{"compound": "NaLuPd6O8", "space_group": "Pm-3", "system": "neutral native palladium interstitial, 32-atom cell, from the pure elements", "method": "hybrid DFT (HSE06)", "remark": "doubtful: it includes the strain energy of another functional's geometry", "formation energy [eV]": 4.15}
{"compound": "cubic perovskite SrFeO3", "space_group": "Pm-3m", "system": "V substituting for Fe, 1 in 7", "method": "DFT-PBEsol", "ΔE_sub [eV]": -4.20}
{"compound": "NbMo2SiC4", "space_group": "P3m1", "system": "germanium-for-carbon substitution (next to 3 Nb and 1 Si), 1 in 16", "method": "OFR2", "remark": "doubtful: it includes the strain energy of another functional's geometry", "ΔE_sub [eV]": 1.98}
{"compound": "B2 ScPd", "method": "AM05", "D(E) averaged from about 0.4 eV below to about 0.4 eV above EF [states/eV per atom]": 0.730}
{"compound": "Sr2SnP2", "space_group": "Cmc2_1", "method": "DFT (LDA)", "calculated energy band gap [eV]": 0.43}
{"compound": "PtPd9Ag2", "space_group": "P4/mmm", "system": "magnesium-for-silver substitution, 1 in 4", "method": "DFT-PBEsol", "D(E) averaged from about 0.4 eV below to about 0.4 eV above EF [states/eV per atom]": 1.270}
{"compound": "BaCa2PSb", "space_group": "P4mm", "method": "SevenNet-l3i5 (machine-learned potential)", "G_VRH [GPa]": 8.39, "Young's modulus (Voigt–Reuss–Hill average) [GPa]": 22.22, "elastic constant C11 [GPa]": 44.37, "elastic constant C12 [GPa]": 13.99, "elastic constant C13 [GPa]": 13.91, "elastic constant C33 [GPa]": 24.77}
{"compound": "PtTe", "system": "(101)-oriented slab, about 14 Å thick, with O for the outermost Te", "method": "hybrid DFT (HSE06)", "electron affinity [eV]": 4.97}
{"compound": "ScRhCu2", "space_group": "I4/mmm", "system": "(100)-oriented surface, 3.7 Å film", "method": "DFT (LDA)", "D(E) averaged from about 0.2 eV below to about 0.2 eV above EF [states/eV per atom]": 0.420}
{"compound": "ordered Cd0.875Zn0.125S0.625Se0.375", "space_group": "P3m1", "system": "neutral sulfur on the selenium site (site 3 of 3), 48-atom cell, from the pure elements", "method": "DFT (r2SCAN)", "formation energy [eV]": -0.24}
{"compound": "ordered Sc0.6In0.2Ga0.2N", "space_group": "R3m", "system": "neutral nitrogen vacancy defect (site 4 of 5), 40-atom cell, from the pure elements", "method": "WC", "remark": "doubtful: it includes the strain energy of another functional's geometry", "formation energy [eV]": 2.91}
{"compound": "HfMoN2", "space_group": "P-6m2", "system": "neutral nitrogen on the hafnium site, 32-atom cell", "method": "DFT-PBEsol", "D(E) averaged from about 0.4 eV below to about 0.4 eV above EF [states/eV per atom]": 0.464}
{"compound": "SrCaRuCuZn6", "space_group": "Cm", "method": "PET-OMat-S (machine-learned potential)", "cell volume per atom [Å3/atom]": 20.9}
{"compound": "La3Y2Au3", "space_group": "Immm", "method": "DFT (r2SCAN)", "D(E) averaged from about 0.2 eV below to about 0.2 eV above EF [states/eV per atom]": 0.891}
{"compound": "Ba4N2F", "space_group": "R-3m", "system": "arsenic-for-nitrogen substitution, 1 in 8", "method": "DFT-PBEsol", "ΔE_sub [eV]": 0.11}
{"compound": "Zr5Sb3Se", "space_group": "P6_3/mcm", "system": "sulfur-for-selenium substitution, 1 in 4", "method": "r²SCAN+rVV10+SOC", "D(E) averaged from about 0.4 eV below to about 0.4 eV above EF [states/eV per atom]": 0.547}
{"compound": "La4PtSeTeS", "space_group": "Imma", "method": "DFT (r2SCAN)", "cell volume per atom [Å3/atom]": 29.5}
{"compound": "In6GaSn2", "space_group": "C2/m", "system": "neutral gallium on the tin site, 27-atom cell", "method": "DFT (r2SCAN)", "average displacement of first-nearest-neighbor atoms away from the defect site [angstrom]": -0.108, "largest host-atom relaxation distance [angstrom]": 0.336}
{"compound": "ordered SrAu2Ga1.5Al0.5", "space_group": "P-4m2", "system": "neutral native gallium interstitial, 30-atom cell", "method": "LDA (VWN)", "D(E) averaged from about 0.4 eV below to about 0.4 eV above EF [states/eV per atom]": 0.409}
{"compound": "Mg4YPt5", "space_group": "P4/mmm", "system": "(110)-oriented surface, 9.4 Å film", "method": "rev-vdW-DF2", "remark": "doubtful: it includes the strain energy of another functional's geometry", "surface energy γ [J/m2]": 1.23}
{"compound": "NaAgF2", "space_group": "C2/m", "system": "(100) surface, 8.2 Å film", "method": "DFT (r2SCAN)", "calculated energy band gap [eV]": 2.43}
{"compound": "ordered MgAs0.5P3.5", "space_group": "P1", "method": "r²SCAN+rVV10", "remark": "doubtful: it includes the strain energy of another functional's geometry", "enthalpy of formation [eV atom⁻¹]": -0.38}
{"compound": "Cd3SnS4", "space_group": "P4/mmm", "system": "neutral sulfur vacancy defect (next to 5 Cd and 1 Sn), 32-atom cell, from the pure elements", "method": "DFT (LDA)", "remark": "doubtful: it includes the strain energy of another functional's geometry", "formation energy [eV]": 2.61}
{"compound": "LaBiRu2O6", "space_group": "Imm2", "system": "neutral ruthenium vacancy defect, 30-atom cell, from the pure elements", "method": "SevenNet-0 (machine-learned potential)", "formation energy [eV]": -1.19}
{"compound": "MnSn4", "space_group": "Fmmm", "system": "neutral oxygen interstitial defect, 30-atom cell", "method": "DFT-PBEsol", "remark": "doubtful: a label or description may not fit the structure that was computed", "largest host-atom relaxation distance [angstrom]": 1.039}
{"compound": "Rh4PdGa5", "space_group": "P4/mmm", "method": "DFT-PBEsol", "a [angstrom]": 2.968, "cell parameter along the c axis [angstrom]": 15.58, "volumetric mass density [g/cm^3]": 10.48, "average nearest-neighbor distance ⟨dNN⟩ [angstrom]": 2.604, "minimum interatomic distance [angstrom]": 2.591}
{"compound": "RbVBr3", "system": "(10-10) film, about 13 Å thick, with K for the outermost Rb", "method": "DFT-PBEsol", "average nearest-neighbor distance ⟨dNN⟩ [angstrom]": 2.765, "thickness between the outermost atoms [angstrom]": 10.46, "nearest-neighbor distance between a substituted site and the rest of the film [angstrom]": 3.240}
{"compound": "Ca2SiO4", "space_group": "C2/c", "system": "(001) surface, 8.9 Å film", "method": "hybrid DFT (HSE06)", "electron affinity [eV]": 2.08}
{"compound": "CrPt2Ni", "space_group": "I-4m2", "method": "OFR2", "D(E) averaged from about 0.4 eV below to about 0.4 eV above EF [states/eV per atom]": 1.152, "largest local magnetic moment (spin contribution) [μ_B]": 2.555}
{"compound": "Ca2Ni2Ga3", "space_group": "C2/m", "system": "(100)-oriented surface, 4.5 Å film", "method": "DFT-PBEsol", "surface energy γ [J/m2]": 1.00}
{"compound": "Sc2Rh6B", "space_group": "Fm-3m", "system": "neutral scandium vacancy defect, 36-atom cell, from the pure elements", "method": "DFT-PBEsol", "formation energy [eV]": 5.91}
{"compound": "In5SbP2S3", "space_group": "Pmm2", "method": "PET-OMat-S (machine-learned potential)", "enthalpy of formation [eV atom⁻¹]": -0.31}